Computed values

HSE06 run on Ga_Hf point defect close to the interface of amorphous HfO2 on amorphous In3GaZn2O8, layer: amorphous HfO2, distance from interface 2: 1.2 Å, bonded atoms: 6 O (remark: one site in one model; a metastable level; this method missed its lab check; includes rebonding) finished: E − EV of amorphous In3GaZn2O8 for the vertical 0 → -1 transition = 2.82 eV, relaxation energy after the vertical transition from charge 0 to -1 = 1.56 eV, mass-weighted distortion ΔQ (0/-1) = 16.4 amu^½ Å